Relaxed structures from a DFT study of AlH3(N(CH3)3) adsorbed on Rh(111) precovered with 1.3 hfac per nm²

They can include metastable forms and reference structures, such as a clean host or a free molecule. Learned potentials proposed many of the starting structures, and made any amorphous part.

A slab (C10F12H2O4Rh100), relaxed in rev-vdW-DF2 with the first 50 atoms held:
128
Lattice="13.4753 0 0 -6.7377 11.67 0 0 0 27.5" pbc="T T F"
Rh 0 1.556 6
Rh 2.695 1.556 6
Rh 5.39 1.556 6
Rh 8.085 1.556 6
Rh 10.78 1.556 6
Rh -1.347 3.89 6
Rh 1.348 3.89 6
Rh 4.043 3.89 6
Rh 6.738 3.89 6
Rh 9.433 3.89 6
Rh -2.695 6.224 6
Rh 0 6.224 6
Rh 2.695 6.224 6
Rh 5.39 6.224 6
Rh 8.085 6.224 6
Rh -4.043 8.558 6
Rh -1.347 8.558 6
Rh 1.348 8.558 6
Rh 4.043 8.558 6
Rh 6.738 8.558 6
Rh -5.39 10.892 6
Rh -2.695 10.892 6
Rh 0 10.892 6
Rh 2.695 10.892 6
Rh 5.39 10.892 6
Rh 1.348 0.778 8.2
Rh 4.043 0.778 8.2
Rh 6.738 0.778 8.2
Rh 9.433 0.778 8.2
Rh 12.128 0.778 8.2
Rh 0 3.112 8.2
Rh 2.695 3.112 8.2
Rh 5.39 3.112 8.2
Rh 8.085 3.112 8.2
Rh 10.78 3.112 8.2
Rh -1.347 5.446 8.2
Rh 1.348 5.446 8.2
Rh 4.043 5.446 8.2
Rh 6.738 5.446 8.2
Rh 9.433 5.446 8.2
Rh -2.695 7.78 8.2
Rh 0 7.78 8.2
Rh 2.695 7.78 8.2
Rh 5.39 7.78 8.2
Rh 8.085 7.78 8.2
Rh -4.043 10.114 8.2
Rh -1.347 10.114 8.2
Rh 1.348 10.114 8.2
Rh 4.043 10.114 8.2
Rh 6.738 10.114 8.2
Rh -0.002 0.001 10.347
Rh 4.044 2.337 10.349
Rh 9.426 6.996 10.348
Rh 10.797 -0.001 10.411
Rh -1.35 2.341 10.373
Rh 1.344 2.34 10.351
Rh 6.745 2.337 10.355
Rh 9.456 2.319 10.37
Rh -0.027 4.658 10.394
Rh 2.692 4.676 10.355
Rh 5.394 4.687 10.387
Rh 8.088 4.662 10.355
Rh 10.782 4.66 10.361
Rh -1.365 6.989 10.386
Rh 1.343 6.998 10.357
Rh 4.052 7.008 10.373
Rh 6.745 6.976 10.412
Rh -2.701 9.336 10.357
Rh 0.009 9.335 10.352
Rh 2.725 9.32 10.393
Rh 5.392 9.328 10.36
Rh 8.08 9.328 10.351
Rh -4.072 11.658 10.395
Rh -1.351 11.668 10.353
Rh 1.362 11.663 10.36
Rh 8.065 1.549 12.526
Rh 0.037 1.604 12.503
Rh 2.712 1.577 12.519
Rh 5.389 1.554 12.522
Rh 1.362 3.908 12.521
Rh 4.031 3.878 12.523
Rh 6.718 3.864 12.519
Rh 9.392 3.867 12.547
Rh -0.003 6.246 12.525
Rh 2.669 6.22 12.519
Rh -2.688 6.307 12.544
Rh -4.017 8.609 12.511
Rh -1.325 8.592 12.525
Rh 1.337 8.572 12.53
Rh 6.776 8.554 12.545
Rh -2.692 10.909 12.524
Rh -0.006 10.898 12.526
Rh 2.678 10.887 12.526
Rh 5.398 10.96 12.537
Rh 10.759 1.565 12.585
Rh 5.403 6.214 12.586
Rh 8.123 6.229 12.587
Rh -5.406 10.914 12.596
Rh -1.362 3.914 12.751
Rh 4.054 8.569 12.753
O 9.536 5.952 14.241
O 6.641 10.622 14.238
C 9.733 4.588 14.461
C 6.44 9.26 14.469
O 11.122 1.846 14.564
O 5.07 6.516 14.564
C -2.287 4.296 14.673
C 4.983 8.966 14.671
C -1.711 2.985 14.76
C 4.417 7.648 14.759
H -1.735 5.103 15.171
H 4.427 9.772 15.165
F 0.278 1.759 15.286
F 7.501 4.503 15.339
F 2.452 6.392 15.315
F -4.793 9.098 15.318
C 8.778 4.105 15.568
C 7.382 8.793 15.592
C -0.481 2.819 15.667
F 8.771 2.764 15.705
F 0.317 3.913 15.686
C 3.197 7.471 15.678
F 2.378 8.55 15.691
F 7.31 7.474 15.823
F 7.065 9.434 16.746
F 9.153 4.635 16.76
F -0.885 2.586 16.934
F 3.615 7.26 16.944

A slab (C10F12H2O4Rh100), relaxed in rev-vdW-DF2 with the first 50 atoms held:
128
Lattice="13.4753 0 0 -6.7377 11.67 0 0 0 27.5" pbc="T T F"
Rh 0 1.556 6
Rh 2.695 1.556 6
Rh 5.39 1.556 6
Rh 8.085 1.556 6
Rh 10.78 1.556 6
Rh -1.347 3.89 6
Rh 1.348 3.89 6
Rh 4.043 3.89 6
Rh 6.738 3.89 6
Rh 9.433 3.89 6
Rh -2.695 6.224 6
Rh 0 6.224 6
Rh 2.695 6.224 6
Rh 5.39 6.224 6
Rh 8.085 6.224 6
Rh -4.043 8.558 6
Rh -1.347 8.558 6
Rh 1.348 8.558 6
Rh 4.043 8.558 6
Rh 6.738 8.558 6
Rh -5.39 10.892 6
Rh -2.695 10.892 6
Rh 0 10.892 6
Rh 2.695 10.892 6
Rh 5.39 10.892 6
Rh 1.348 0.778 8.2
Rh 4.043 0.778 8.2
Rh 6.738 0.778 8.2
Rh 9.433 0.778 8.2
Rh 12.128 0.778 8.2
Rh 0 3.112 8.2
Rh 2.695 3.112 8.2
Rh 5.39 3.112 8.2
Rh 8.085 3.112 8.2
Rh 10.78 3.112 8.2
Rh -1.347 5.446 8.2
Rh 1.348 5.446 8.2
Rh 4.043 5.446 8.2
Rh 6.738 5.446 8.2
Rh 9.433 5.446 8.2
Rh -2.695 7.78 8.2
Rh 0 7.78 8.2
Rh 2.695 7.78 8.2
Rh 5.39 7.78 8.2
Rh 8.085 7.78 8.2
Rh -4.043 10.114 8.2
Rh -1.347 10.114 8.2
Rh 1.348 10.114 8.2
Rh 4.043 10.114 8.2
Rh 6.738 10.114 8.2
Rh 1.347 2.33 10.346
Rh 2.696 4.673 10.347
Rh -2.703 9.33 10.348
Rh 5.385 0 10.353
Rh 8.093 0 10.354
Rh -1.333 2.318 10.389
Rh 4.013 2.322 10.395
Rh 6.736 2.338 10.354
Rh 9.441 2.342 10.386
Rh -0.007 4.668 10.352
Rh 5.395 4.673 10.352
Rh 8.087 4.674 10.371
Rh 10.761 4.655 10.368
Rh -1.353 6.996 10.351
Rh 1.344 7.008 10.354
Rh 4.056 7.011 10.358
Rh 6.763 7 10.424
Rh 9.43 6.995 10.363
Rh -0.032 9.323 10.395
Rh 2.695 9.338 10.356
Rh 5.402 9.337 10.378
Rh 8.079 9.31 10.4
Rh -4.049 11.662 10.354
Rh 4.067 11.653 10.393
Rh 6.738 11.659 10.362
Rh 8.073 1.541 12.522
Rh 5.385 1.565 12.522
Rh 10.785 1.553 12.523
Rh -1.34 3.91 12.518
Rh 1.358 3.95 12.509
Rh 4.037 3.912 12.52
Rh 6.706 3.876 12.517
Rh -2.651 6.206 12.548
Rh 0.025 6.234 12.516
Rh 2.702 6.239 12.52
Rh 5.37 6.216 12.528
Rh -4.024 8.627 12.538
Rh 1.332 8.567 12.522
Rh 4.005 8.555 12.521
Rh -2.662 10.941 12.51
Rh 0.011 10.913 12.526
Rh 2.682 10.899 12.528
Rh 0.002 1.644 12.551
Rh 2.673 1.586 12.598
Rh 9.437 3.877 12.583
Rh -1.365 8.572 12.603
Rh 6.741 8.564 12.574
Rh -5.361 10.9 12.55
Rh 8.103 6.212 12.742
Rh 5.399 10.909 12.765
O 1.243 1.307 14.244
O -2.794 8.279 14.247
C -3.001 6.917 14.467
C -5.69 11.611 14.473
O 9.139 4.173 14.567
O 6.452 8.866 14.564
C 9.017 6.62 14.663
C 6.33 11.31 14.679
C 8.467 5.296 14.757
C 5.777 9.988 14.76
H 8.439 7.425 15.135
H 12.505 0.438 15.178
F 6.532 3.994 15.296
F 3.831 8.701 15.306
F -3.447 11.441 15.324
F -0.787 6.881 15.388
C -2.054 6.432 15.581
C -4.748 11.164 15.606
F -1.999 5.091 15.686
C 7.242 5.097 15.664
F 6.397 6.148 15.663
C 4.562 9.787 15.678
F 3.731 10.854 15.704
F -4.838 9.849 15.878
F 1.682 0.166 16.744
F -2.469 6.919 16.778
F 7.654 4.897 16.935
F 4.988 9.566 16.941

A slab (C10F12H2O4Rh100), relaxed in rev-vdW-DF2 with the first 50 atoms held:
128
Lattice="13.4753 0 0 -6.7377 11.67 0 0 0 27.5" pbc="T T F"
Rh 0 1.556 6
Rh 2.695 1.556 6
Rh 5.39 1.556 6
Rh 8.085 1.556 6
Rh 10.78 1.556 6
Rh -1.347 3.89 6
Rh 1.348 3.89 6
Rh 4.043 3.89 6
Rh 6.738 3.89 6
Rh 9.433 3.89 6
Rh -2.695 6.224 6
Rh 0 6.224 6
Rh 2.695 6.224 6
Rh 5.39 6.224 6
Rh 8.085 6.224 6
Rh -4.043 8.558 6
Rh -1.347 8.558 6
Rh 1.348 8.558 6
Rh 4.043 8.558 6
Rh 6.738 8.558 6
Rh -5.39 10.892 6
Rh -2.695 10.892 6
Rh 0 10.892 6
Rh 2.695 10.892 6
Rh 5.39 10.892 6
Rh 1.348 0.778 8.2
Rh 4.043 0.778 8.2
Rh 6.738 0.778 8.2
Rh 9.433 0.778 8.2
Rh 12.128 0.778 8.2
Rh 0 3.112 8.2
Rh 2.695 3.112 8.2
Rh 5.39 3.112 8.2
Rh 8.085 3.112 8.2
Rh 10.78 3.112 8.2
Rh -1.347 5.446 8.2
Rh 1.348 5.446 8.2
Rh 4.043 5.446 8.2
Rh 6.738 5.446 8.2
Rh 9.433 5.446 8.2
Rh -2.695 7.78 8.2
Rh 0 7.78 8.2
Rh 2.695 7.78 8.2
Rh 5.39 7.78 8.2
Rh 8.085 7.78 8.2
Rh -4.043 10.114 8.2
Rh -1.347 10.114 8.2
Rh 1.348 10.114 8.2
Rh 4.043 10.114 8.2
Rh 6.738 10.114 8.2
Rh 1.348 2.331 10.348
Rh 10.777 4.658 10.348
Rh 9.43 6.997 10.348
Rh -2.702 9.337 10.349
Rh -0.002 9.339 10.348
Rh 5.39 0.009 10.357
Rh 8.091 0.019 10.384
Rh -1.335 2.316 10.389
Rh 4.018 2.322 10.399
Rh 6.735 2.339 10.374
Rh 9.425 2.317 10.374
Rh 5.415 4.65 10.39
Rh -0.004 4.668 10.354
Rh 2.705 4.67 10.352
Rh 8.084 4.662 10.36
Rh -1.378 6.987 10.395
Rh 1.342 7.003 10.351
Rh 4.057 7.001 10.358
Rh 6.751 7 10.414
Rh 2.698 9.342 10.354
Rh 5.394 9.34 10.371
Rh 8.064 9.326 10.371
Rh -4.048 11.667 10.351
Rh 4.064 11.655 10.394
Rh 6.736 11.663 10.361
Rh 5.355 1.55 12.523
Rh 10.792 1.564 12.523
Rh -1.329 3.914 12.516
Rh 4.032 3.914 12.53
Rh 9.472 3.874 12.542
Rh 1.361 3.953 12.515
Rh -0.008 6.24 12.524
Rh 2.688 6.238 12.519
Rh 5.376 6.219 12.523
Rh 8.1 6.293 12.547
Rh -4.019 8.604 12.509
Rh -1.341 8.574 12.522
Rh 1.337 8.56 12.517
Rh 4.006 8.551 12.517
Rh -5.359 10.881 12.542
Rh -2.668 10.892 12.515
Rh 0 10.879 12.522
Rh 2.687 10.883 12.524
Rh 8.085 1.548 12.588
Rh 0.002 1.639 12.552
Rh 2.667 1.573 12.6
Rh -2.708 6.24 12.604
Rh 6.726 8.571 12.579
Rh 6.753 3.903 12.751
Rh 5.397 10.908 12.755
O 1.25 1.272 14.25
O 9.355 5.944 14.249
C 9.149 4.58 14.462
C -5.7 11.578 14.463
O 7.753 1.85 14.573
O 6.381 8.845 14.567
C 7.692 4.299 14.667
C 6.318 11.296 14.672
C 7.112 2.99 14.764
C 5.74 9.984 14.762
H 12.507 0.436 15.168
H 7.144 5.113 15.159
F 5.138 1.764 15.325
F 3.769 8.743 15.323
F -3.473 11.454 15.349
F -2.106 4.516 15.369
F 10.145 2.73 15.648
C 10.099 4.076 15.564
C -4.757 11.072 15.57
C 5.89 2.835 15.681
F 5.084 3.924 15.684
F -4.765 9.731 15.695
C 4.514 9.825 15.675
F 3.7 10.906 15.668
F 9.697 4.546 16.771
F -5.127 11.598 16.765
F 4.924 9.628 16.947
F 6.305 2.63 16.951

A slab (C10F12H2O4Rh100), relaxed in rev-vdW-DF2 with the first 50 atoms held:
128
Lattice="13.4753 0 0 -6.7377 11.67 0 0 0 27.5" pbc="T T F"
Rh 0 1.556 6
Rh 2.695 1.556 6
Rh 5.39 1.556 6
Rh 8.085 1.556 6
Rh 10.78 1.556 6
Rh -1.347 3.89 6
Rh 1.348 3.89 6
Rh 4.043 3.89 6
Rh 6.738 3.89 6
Rh 9.433 3.89 6
Rh -2.695 6.224 6
Rh 0 6.224 6
Rh 2.695 6.224 6
Rh 5.39 6.224 6
Rh 8.085 6.224 6
Rh -4.043 8.558 6
Rh -1.347 8.558 6
Rh 1.348 8.558 6
Rh 4.043 8.558 6
Rh 6.738 8.558 6
Rh -5.39 10.892 6
Rh -2.695 10.892 6
Rh 0 10.892 6
Rh 2.695 10.892 6
Rh 5.39 10.892 6
Rh 1.348 0.778 8.2
Rh 4.043 0.778 8.2
Rh 6.738 0.778 8.2
Rh 9.433 0.778 8.2
Rh 12.128 0.778 8.2
Rh 0 3.112 8.2
Rh 2.695 3.112 8.2
Rh 5.39 3.112 8.2
Rh 8.085 3.112 8.2
Rh 10.78 3.112 8.2
Rh -1.347 5.446 8.2
Rh 1.348 5.446 8.2
Rh 4.043 5.446 8.2
Rh 6.738 5.446 8.2
Rh 9.433 5.446 8.2
Rh -2.695 7.78 8.2
Rh 0 7.78 8.2
Rh 2.695 7.78 8.2
Rh 5.39 7.78 8.2
Rh 8.085 7.78 8.2
Rh -4.043 10.114 8.2
Rh -1.347 10.114 8.2
Rh 1.348 10.114 8.2
Rh 4.043 10.114 8.2
Rh 6.738 10.114 8.2
Rh 1.353 2.331 10.349
Rh 5.385 0.006 10.357
Rh 8.088 0.007 10.355
Rh -1.33 2.319 10.387
Rh 4.022 2.317 10.389
Rh 6.73 2.345 10.375
Rh 9.438 2.33 10.363
Rh 0.006 4.669 10.356
Rh 2.706 4.662 10.364
Rh 5.393 4.664 10.356
Rh 8.068 4.66 10.375
Rh 10.771 4.665 10.353
Rh -1.352 6.999 10.354
Rh 1.374 6.992 10.396
Rh 4.05 7.002 10.353
Rh 6.727 6.999 10.413
Rh 9.397 6.985 10.394
Rh -2.709 9.327 10.353
Rh -0.001 9.335 10.351
Rh 2.698 9.342 10.354
Rh 5.39 9.345 10.371
Rh 8.062 9.323 10.37
Rh -4.048 11.663 10.354
Rh 4.066 11.657 10.392
Rh 6.737 11.663 10.363
Rh 5.376 1.523 12.516
Rh 8.082 1.545 12.526
Rh 10.779 1.571 12.523
Rh -1.361 3.923 12.52
Rh 1.33 3.942 12.511
Rh 9.454 3.882 12.518
Rh -2.694 6.233 12.525
Rh -0.007 6.24 12.525
Rh 5.366 6.307 12.52
Rh -4.025 8.566 12.523
Rh -1.35 8.561 12.52
Rh 1.325 8.58 12.521
Rh 3.995 8.612 12.509
Rh -5.351 10.88 12.548
Rh -2.674 10.877 12.519
Rh 0.003 10.89 12.526
Rh 2.671 10.914 12.529
Rh -0.001 1.645 12.551
Rh 2.672 1.563 12.59
Rh 4.019 3.88 12.58
Rh 8.066 6.219 12.608
Rh 2.71 6.259 12.595
Rh 6.744 8.592 12.571
Rh 6.729 3.844 12.688
Rh 5.4 10.929 12.753
O 1.246 1.285 14.246
O 4.219 5.956 14.277
C 4.366 4.616 14.517
O 7.277 5.933 14.504
O 6.386 8.858 14.549
C -5.695 11.592 14.464
C 5.712 4.016 14.646
C 7.019 4.643 14.681
C 6.324 11.305 14.673
C 5.749 9.993 14.76
H 5.681 3.035 15.128
H 12.513 0.442 15.175
F 9.327 4.213 15.228
F 2.104 4.479 15.33
F 3.761 8.766 15.287
F -3.466 11.497 15.355
F 7.906 2.601 15.64
C 8.043 3.949 15.601
C 3.388 4.14 15.605
C -4.748 11.102 15.575
F -4.745 9.763 15.708
C 4.524 9.821 15.673
F 3.726 10.917 15.703
F 3.435 2.8 15.779
F 3.704 4.717 16.789
F -5.125 11.633 16.767
F 7.897 4.41 16.86
F 4.934 9.579 16.936

A slab (AlC13F12H14NO4Rh100), relaxed in rev-vdW-DF2 with the first 50 atoms held:
145
Lattice="13.4753 0 0 -6.7377 11.67 0 0 0 25" pbc="T T F"
Rh 0 1.556 6
Rh 2.695 1.556 6
Rh 5.39 1.556 6
Rh 8.085 1.556 6
Rh 10.78 1.556 6
Rh -1.347 3.89 6
Rh 1.348 3.89 6
Rh 4.043 3.89 6
Rh 6.738 3.89 6
Rh 9.433 3.89 6
Rh -2.695 6.224 6
Rh 0 6.224 6
Rh 2.695 6.224 6
Rh 5.39 6.224 6
Rh 8.085 6.224 6
Rh -4.043 8.558 6
Rh -1.347 8.558 6
Rh 1.348 8.558 6
Rh 4.043 8.558 6
Rh 6.738 8.558 6
Rh -5.39 10.892 6
Rh -2.695 10.892 6
Rh 0 10.892 6
Rh 2.695 10.892 6
Rh 5.39 10.892 6
Rh 1.348 0.778 8.2
Rh 4.043 0.778 8.2
Rh 6.738 0.778 8.2
Rh 9.433 0.778 8.2
Rh 12.128 0.778 8.2
Rh 0 3.112 8.2
Rh 2.695 3.112 8.2
Rh 5.39 3.112 8.2
Rh 8.085 3.112 8.2
Rh 10.78 3.112 8.2
Rh -1.347 5.446 8.2
Rh 1.348 5.446 8.2
Rh 4.043 5.446 8.2
Rh 6.738 5.446 8.2
Rh 9.433 5.446 8.2
Rh -2.695 7.78 8.2
Rh 0 7.78 8.2
Rh 2.695 7.78 8.2
Rh 5.39 7.78 8.2
Rh 8.085 7.78 8.2
Rh -4.043 10.114 8.2
Rh -1.347 10.114 8.2
Rh 1.348 10.114 8.2
Rh 4.043 10.114 8.2
Rh 6.738 10.114 8.2
Rh -0.002 0.007 10.354
Rh 2.707 0.003 10.353
Rh 8.085 0.004 10.367
Rh 10.774 0 10.351
Rh 1.34 2.337 10.363
Rh 4.056 2.328 10.355
Rh 6.75 2.346 10.426
Rh 12.106 2.319 10.399
Rh 9.43 2.357 10.378
Rh -2.684 4.669 10.356
Rh 0 4.664 10.373
Rh 2.689 4.671 10.364
Rh 5.397 4.66 10.371
Rh 8.076 4.672 10.362
Rh -1.377 6.985 10.399
Rh 1.339 7.01 10.39
Rh 4.042 6.988 10.386
Rh 6.715 6.987 10.371
Rh 9.427 7.002 10.356
Rh -2.689 9.334 10.355
Rh -0.002 9.337 10.376
Rh 2.674 9.324 10.373
Rh 5.381 9.332 10.352
Rh 8.08 9.331 10.35
Rh -1.314 11.659 10.396
Rh 0.004 1.513 12.52
Rh 2.704 1.519 12.519
Rh 5.39 1.546 12.53
Rh 8.09 1.622 12.545
Rh 4.045 3.867 12.505
Rh 9.47 3.913 12.519
Rh 2.708 6.23 12.516
Rh -4.05 8.598 12.515
Rh -1.399 8.575 12.519
Rh 4.056 8.575 12.517
Rh 6.739 8.579 12.519
Rh -5.382 10.89 12.522
Rh -2.699 10.9 12.529
Rh 5.419 10.88 12.516
Rh 10.764 1.531 12.595
Rh -1.366 3.834 12.598
Rh 1.428 3.836 12.615
Rh -2.734 6.226 12.598
Rh 5.382 6.242 12.598
Rh 0.001 6.31 12.585
Rh 8.071 6.29 12.556
Rh 1.367 8.572 12.596
Rh 2.744 10.874 12.558
Rh 6.727 3.912 12.759
Rh 0.02 10.9 12.782
H -1.496 3.636 14.235
H 1.626 3.661 14.233
H -0.175 6.602 14.175
O 9.362 1.308 14.266
O 9.771 5.134 14.279
Al 0.035 4.713 14.361
C 8.479 5.631 14.476
C 2.428 11.608 14.472
O 5.409 5.773 14.59
O 1.077 8.87 14.612
C 7.513 4.501 14.668
C 0.973 11.319 14.676
C 6.087 4.652 14.775
C 0.412 10.003 14.784
H 7.949 3.615 15.149
H 7.156 0.457 15.167
F -3.983 7.58 15.446
F -1.549 8.771 15.413
F 4.627 11.599 15.442
F 4.047 3.57 15.455
C 8.51 6.659 15.614
C 3.357 11.139 15.603
C 5.371 3.697 15.739
C -0.774 9.84 15.738
F 3.423 9.802 15.735
F 5.901 2.451 15.771
F 7.353 7.318 15.786
F -1.576 10.922 15.811
H 1.103 6.77 16.193
N 0.092 4.894 16.319
H 2.177 5.34 16.326
H -1.311 6.497 16.325
H -2.037 4.869 16.466
H 1.217 3.113 16.608
H -0.563 2.899 16.662
C 1.237 5.791 16.675
C -1.195 5.504 16.777
F 8.79 6.022 16.8
F 2.918 11.639 16.799
C 0.272 3.554 16.949
F 5.446 4.194 17.003
F -0.306 9.599 16.998
H 1.273 5.917 17.768
H -1.184 5.6 17.873
H 0.291 3.663 18.045

A slab (AlC13F12H14NO4Rh100), relaxed in rev-vdW-DF2 with the first 50 atoms held:
145
Lattice="13.4753 0 0 -6.7377 11.67 0 0 0 25" pbc="T T F"
Rh 0 1.556 6
Rh 2.695 1.556 6
Rh 5.39 1.556 6
Rh 8.085 1.556 6
Rh 10.78 1.556 6
Rh -1.347 3.89 6
Rh 1.348 3.89 6
Rh 4.043 3.89 6
Rh 6.738 3.89 6
Rh 9.433 3.89 6
Rh -2.695 6.224 6
Rh 0 6.224 6
Rh 2.695 6.224 6
Rh 5.39 6.224 6
Rh 8.085 6.224 6
Rh -4.043 8.558 6
Rh -1.347 8.558 6
Rh 1.348 8.558 6
Rh 4.043 8.558 6
Rh 6.738 8.558 6
Rh -5.39 10.892 6
Rh -2.695 10.892 6
Rh 0 10.892 6
Rh 2.695 10.892 6
Rh 5.39 10.892 6
Rh 1.348 0.778 8.2
Rh 4.043 0.778 8.2
Rh 6.738 0.778 8.2
Rh 9.433 0.778 8.2
Rh 12.128 0.778 8.2
Rh 0 3.112 8.2
Rh 2.695 3.112 8.2
Rh 5.39 3.112 8.2
Rh 8.085 3.112 8.2
Rh 10.78 3.112 8.2
Rh -1.347 5.446 8.2
Rh 1.348 5.446 8.2
Rh 4.043 5.446 8.2
Rh 6.738 5.446 8.2
Rh 9.433 5.446 8.2
Rh -2.695 7.78 8.2
Rh 0 7.78 8.2
Rh 2.695 7.78 8.2
Rh 5.39 7.78 8.2
Rh 8.085 7.78 8.2
Rh -4.043 10.114 8.2
Rh -1.347 10.114 8.2
Rh 1.348 10.114 8.2
Rh 4.043 10.114 8.2
Rh 6.738 10.114 8.2
Rh 5.39 0.005 10.353
Rh 8.093 0.013 10.353
Rh -1.329 2.312 10.401
Rh 1.343 2.338 10.359
Rh 4.04 2.329 10.361
Rh 9.467 2.339 10.43
Rh 6.748 2.362 10.392
Rh -2.683 4.661 10.359
Rh 0.005 4.672 10.374
Rh 2.701 4.674 10.354
Rh 5.405 4.664 10.367
Rh 8.089 4.662 10.368
Rh -1.378 6.977 10.41
Rh 1.34 6.993 10.359
Rh 4.054 6.99 10.383
Rh 6.725 6.995 10.375
Rh 9.427 7 10.363
Rh -2.7 9.331 10.357
Rh -0.007 9.329 10.353
Rh 2.696 9.332 10.35
Rh 5.391 9.345 10.374
Rh 8.076 9.336 10.358
Rh -4.057 11.665 10.37
Rh 4.056 11.668 10.376
Rh 6.733 11.665 10.366
Rh 5.404 1.536 12.525
Rh 8.084 1.541 12.526
Rh 0.058 1.581 12.518
Rh 2.725 1.556 12.525
Rh 4.063 3.88 12.498
Rh 9.474 3.865 12.546
Rh 2.706 6.255 12.511
Rh -4.038 8.599 12.521
Rh -1.366 8.588 12.531
Rh 1.355 8.586 12.521
Rh 4.028 8.552 12.518
Rh 6.747 8.551 12.513
Rh -2.682 10.898 12.52
Rh -0.009 10.895 12.52
Rh 2.655 10.875 12.507
Rh 10.804 1.507 12.636
Rh -1.373 3.854 12.571
Rh 1.442 3.893 12.587
Rh -2.731 6.218 12.601
Rh 5.389 6.229 12.594
Rh 0.011 6.333 12.63
Rh 8.081 6.276 12.571
Rh 5.364 10.825 12.7
Rh -5.378 10.896 12.653
Rh 6.745 3.889 12.754
H -1.541 3.669 14.193
H 1.682 3.826 14.214
H 0.005 6.617 14.241
O 9.772 5.093 14.284
O 0.733 1.306 14.428
Al 0.016 4.681 14.368
C 8.486 5.595 14.485
O 11.312 1.081 14.627
O 5.423 5.759 14.589
C -5.953 11.633 14.589
C 7.512 4.471 14.671
C 6.243 10.896 14.674
C 4.908 11.473 14.729
C 6.088 4.631 14.77
H 6.331 9.897 15.112
H 7.938 3.588 15.164
F 2.623 10.94 15.297
F 4.037 3.553 15.419
F 2.992 0.191 15.513
F -3.882 7.448 15.517
C 8.535 6.608 15.635
F 4.093 9.342 15.576
C 3.92 10.687 15.611
F 5.883 2.419 15.73
C 5.36 3.664 15.715
C -4.957 11.292 15.704
F 7.42 7.35 15.759
F -4.78 9.968 15.871
N -0.056 4.687 16.335
H -2.18 4.843 16.325
H -0.908 2.732 16.382
H -1.317 6.405 16.399
H 0.87 2.776 16.512
H 1.13 6.446 16.514
H 2.05 4.909 16.559
C -0.058 3.272 16.822
C -1.318 5.367 16.758
F 8.708 5.948 16.827
F 1.311 0.113 16.899
C 1.129 5.412 16.883
F 4.086 11.074 16.905
F 5.429 4.146 16.987
H -0.137 3.268 17.92
H -1.387 5.356 17.857
H 1.079 5.414 17.983
